Computed values

Calculations on AlBr4Cl4P in P-4m2 with r2SCAN+D4 yield an E_hull (compound itself excluded from the hull) of 32 meV/atom.

Calculations on C4H4O2N4 in Fmmm with HSE06+D3 yield a calculated direct band gap of 4.59 eV, a crystallographic density D_x of 1.79 g/cm³ and an E_hull (compound itself excluded from the hull) of 134 meV/atom.

With r²SCAN, we obtain for HgBeAl2Te5 in P1 an average volume per atom of 30.5 Å^3/atom.

Calculations on NaAs in P212121 with r²SCAN yield a minimum direct band gap in r2SCAN (starting point of the model) of 0.92 eV.